DFT results

rubidium silver copper fluoride Rb$_4$AgCu$_3$F$_{12}$ [No. 139] by r²SCAN => m$_h$ (∥ ab) 9.1 m0, c-axis hole effective mass 0.21 m0
potassium actinium neptunium selenide K$_3$Ac$_2$NpSe$_6$ [No. 12] by r2SCAN+rVV10 => hole effective mass along the a axis 4.2 m0, hole mass along the b-axis 41 m0
K3NpPu3S8 [R-3m] by r2SCAN+rVV10 => m$_h$ (∥ ab) 1.6 m0
cesium gallium bismuth hydride CsGaBiH [No. 156] by r2SCAN+rVV10 => m$_h$ (∥ ab) 0.25 m0, c-axis hole effective mass 8.5 m0